Simulation summary

Rb2PtH6 (Fm-3m) by r2SCAN+rVV10 => average volume per atom 17 Å^3/atom